When Ni(EtCp) adsorbed on Al-terminated Ni2Al3(10-11) is calculated with rev-vdW-DF2 (remark: this method missed its lab check), the formation energy with Ni(s), CH4(g) and H2(g) as reference states is 4.51 eV.

When the formation of Si(OH)4 and SnF3(OH) from H2O and SnF3(OSi(OH)3) in an aqueous medium (non-ionized species at 1 mol·L⁻¹ in pure water, solvent not modeled explicitly) is calculated with r2SCAN-D4/SMD//B3LYP-D4 (remark: checked against only a few measurements), the Gibbs free energy change for the reaction at 25 °C is -15.1 kJ mol⁻¹.